| compound | space group | functional | surface energy [J/m²] |
|---|---|---|---|
| In2Sn(201) slab | C2/m, #12 | r2SCAN+rVV10 | 0.49 |